DFT results

GFN1-xTB (tight binding) run on In5As4Sb (I-4) finished: volume = 29.3 Å³/atom
SevenNet-0 (machine-learned potential) run on Re3MoSe2Te6 (P3m1) (remark: doubtful: it includes the strain energy of another functional's geometry) finished: energy of formation = -0.08 eV/atom
DFT (PBEsol) run on Ca4GeS5 (I4), at 2 GPa finished: static permittivity = 20.7
HSE06 hybrid DFT run on Ta6WPt (I4/mmm) (remark: without LO-TO splitting) finished: top optical phonon = 197 cm-1
r²SCAN-L run on WTiSe3Te (P3m1), -4.5% biaxial strain in the (0001) plane finished: computed band gap = 0.00 eV
DFT (PBEsol) run on Zn3CdSSeTe2 (Cm) (remark: doubtful) finished: static permittivity = 11.4
DD-PBE0 run on LuY2N3 (Imm2) finished: computed band gap = 3.14 eV
r2SCAN meta-GGA run on CaYGe2 (Amm2) finished: density of states within about 0.2 eV of the Fermi level = 0.530 states/eV per atom, mean Fermi velocity = 3.833 10⁵ m/s, Drude plasma energy (mean over directions) = 3.338 eV, resistivity times mean free path, ρλ (mean over directions) = 20.16 10⁻¹⁶ Ω m²